Computed values

Within PBEsol on r2SCAN geometries, the model's 4 Zr atoms bonded to six O and one Pt in the amorphous ZrO2 in a stack of amorphous ZrO2 layer contacted on both sides by Pt(111) (remark: atoms' shifts narrowly missed their lab check; one small model of the interface; the shift's zero is unsure by a few tenths of an eV) is found to have an average initial-state Zr 3d chemical shift referenced to the mean peak position in amorphous ZrO2 between 3 and 5.5 Å from the metal of 0.07 eV, a minimum initial-state Zr 3d core-level shift relative to the mean line in amorphous ZrO2 3 to 5.5 Å from the metal of -0.23 eV and an upper end of the range of initial-state Zr 3d XPS shifts relative to the mean line 3 to 5.5 Å away from the metal in amorphous ZrO2 of 0.52 eV.
The model's 5 Zr atoms bonded to six O and one N in the amorphous ZrO2 in a stack of amorphous ZrO2 sandwiched between TiN(001) electrodes was studied in PBEsol on r2SCAN geometries (remark: atoms' shifts narrowly missed their lab check; one small model of the interface; the stack has a lower, rebuilt form; the shift's zero is unsure by a few tenths of an eV), where its average initial-state Zr 3d chemical shift referenced to the mean peak position in amorphous ZrO2 between 3 and 5.5 Å from the metal equals -0.01 eV, its minimum initial-state Zr 3d core-level shift relative to the mean line in amorphous ZrO2 3 to 5.5 Å from the metal equals -0.63 eV and its upper end of the range of initial-state Zr 3d XPS shifts relative to the mean line 3 to 5.5 Å away from the metal in amorphous ZrO2 equals 0.41 eV.
The model's 45 Zr atoms bonded to seven O in the monoclinic ZrO2 in a stack of m-ZrO2(001)/a-SiO2 heterostructure was studied in PBEsol on HSE06 geometries (remark: atoms' shifts narrowly missed their lab check; one small model of the interface), where its mean initial-state Zr 3d binding-energy shift (relative to the mean line inside the monoclinic ZrO2) equals 0.01 eV, its lowest initial-state Zr 3d binding-energy shift (relative to the mean line inside the monoclinic ZrO2) equals -0.33 eV and its highest initial-state Zr 3d binding-energy shift (relative to the mean line inside the monoclinic ZrO2) equals 0.54 eV.
The model's 3 Zr atoms bonded to five O in the orthorhombic Hf0.5Zr0.5O2 in a stack of TiN(111)/o-Hf0.5Zr0.5O2/TiN(111) capacitor was studied in PBEsol on r2SCAN geometries (remark: atoms' shifts narrowly missed their lab check; one small model of the interface; the stack's own moments are left out; the shift's zero is unsure by a few tenths of an eV), where its mean initial-state Zr 3d binding-energy shift (relative to the mean line 3 to 5.5 Å from the metal in the orthorhombic Hf0.5Zr0.5O2) equals -1.55 eV, its lowest initial-state Zr 3d binding-energy shift (relative to the mean line 3 to 5.5 Å from the metal in the orthorhombic Hf0.5Zr0.5O2) equals -1.63 eV and its highest initial-state Zr 3d binding-energy shift (relative to the mean line 3 to 5.5 Å from the metal in the orthorhombic Hf0.5Zr0.5O2) equals -1.45 eV.
The model's 6 Zr atoms bonded to seven O in the amorphous Hf0.5Zr0.5O2 in a stack of Hf0.5Zr0.5O2-on-SiO2 dielectric stack on the (001) surface of silicon was studied in PBEsol on HSE06 geometries (remark: atoms' shifts narrowly missed their lab check; one small model of the interface), where its avg. initial-state Zr 3d CLS vs. mean BE in the a-Hf0.5Zr0.5O2 interior equals -0.03 eV, its min ΔE_B(Zr 3d, initial state) relative to the amorphous Hf0.5Zr0.5O2 interior mean equals -0.32 eV and its maximum initial-state Zr 3d core-level shift relative to the mean line inside the amorphous Hf0.5Zr0.5O2 equals 0.32 eV.
Within PBEsol on HSE06 geometries, the model's 16 Zr atoms bonded to six O in the amorphous ZrO2 in a stack of ZrO2/SiO2 on Si(001) (remark: atoms' shifts narrowly missed their lab check; one small model of the interface) is found to have an avg. initial-state Zr 3d CLS vs. mean BE in the a-ZrO2 interior of -0.05 eV, a min ΔE_B(Zr 3d, initial state) relative to the amorphous ZrO2 interior mean of -0.40 eV and a maximum initial-state Zr 3d core-level shift relative to the mean line inside the amorphous ZrO2 of 0.26 eV.